[r²SCAN] CaZn (Cmcm): net spin moment = 0.0 Bohr magnetons per atom
[r²SCAN] Na4SnO4 (P-1): net spin moment = 0.0 Bohr magnetons per atom
[r²SCAN] LiBeBO3 (P-1): net spin moment = 0.0 Bohr magnetons per atom
[r²SCAN] rock salt ScAs: net spin moment = 0.0 Bohr magnetons per atom
[r2SCAN+U] Mg6MnO8 (Fm-3m): net spin moment = 0.0 Bohr magnetons per atom
[r2SCAN+rVV10] triclinic KNaS2O7 (P-1): net spin moment = 0.0 Bohr magnetons per atom
[r2SCAN+rVV10] LaGaO3 (Pcca): net spin moment = 0.0 Bohr magnetons per atom
[r²SCAN] trigonal LiSbTeO6 (P-31c): net spin moment = 0.0 Bohr magnetons per atom
[r²SCAN] Cu3MoSe4 (P-43m): net spin moment = 0.1 Bohr magnetons per atom
[r²SCAN] orthorhombic intermetallic SrAu2In2 (Pnma): net spin moment = 0.0 Bohr magnetons per atom
[r²SCAN] tetragonal intermetallic RuIn2 (P4/mmm): net spin moment = 0.0 Bohr magnetons per atom
[r²SCAN] Ta3Sb (Pm-3n): net spin moment = 0.0 Bohr magnetons per atom
[r²SCAN] orthorhombic CsAsCl4 (Pbcm): net spin moment = 0.0 Bohr magnetons per atom
[r²SCAN] orthorhombic calcium nickel silicide Ca2NiSi (Amm2) (remark: the magnetic order is undecided): net spin moment = 0.0 Bohr magnetons per atom
[r²SCAN] Sr3Ga2O6 (C2/c): net spin moment = 0.0 Bohr magnetons per atom
[r²SCAN] cubic intermetallic ZrAuIn (F-43m): net spin moment = 0.0 Bohr magnetons per atom
[r2SCAN+U] monoclinic iron titanium oxide FeTiO3 (Cc): net spin moment = 0.0 Bohr magnetons per atom
[HSE06] Cu2ZnSiS4 (Pmn21): net spin moment = 0.0 Bohr magnetons per atom
[PBEsol] rhombohedral hafnium tantalum carbide Hf2Ta2C3 (R-3m): net spin moment = 0.0 Bohr magnetons per atom
[optB86b-vdW] rhombohedral gold antimonide Au2Sb3 (R-3m): net spin moment = 0.0 Bohr magnetons per atom
[r²SCAN] Fe3Ni8 (C2/m): net spin moment = 1.3 Bohr magnetons per atom
[r²SCAN] orthorhombic potassium selenide K2Se3 (Cmc2_1): net spin moment = 0.0 Bohr magnetons per atom
[r2SCAN+D4] orthorhombic LaAsTe (Pnma): net spin moment = 0.0 Bohr magnetons per atom
[r2SCAN+rVV10] tetragonal Y2SiSe (I4_1/amd): net spin moment = 0.0 Bohr magnetons per atom